Calculated properties

Crystal; Space group; System; Theory; Defect formation energy [eV]
V5Ga2Si; Fmmm; neutral Si-on-Ga antisite, 32-atom cell, from the pure elements; PET-OMat-S (machine-learned potential); -1.12
tetragonal CaLa6Te8; I4/mmm, no. 139; neutral Ca-on-La antisite (Ca_La), 30-atom supercell, elemental reference states; PET-OMat-S (machine-learned potential); 0.06